{"compound": "NbTa3Y4O16", "space_group": "C2, No. 5", "method": "DFT (r2SCAN)", "formation energy per atom [eV/atom]": -3.58}
{"compound": "GaBi2SbTe6", "space_group": "Cm, No. 8", "method": "PET-OMat-S (machine-learned potential)", "remark": "doubtful: it includes the strain energy of another functional's geometry", "formation energy per atom [eV/atom]": -0.17}
{"compound": "Ca3SiO", "space_group": "Imma, No. 74", "method": "DFT (PBEsol)", "formation energy per atom [eV/atom]": -1.55}
{"compound": "Ag3Pt3La2", "space_group": "Amm2, No. 38", "method": "MACE-MPA-0 (machine-learned potential)", "formation energy per atom [eV/atom]": -0.57}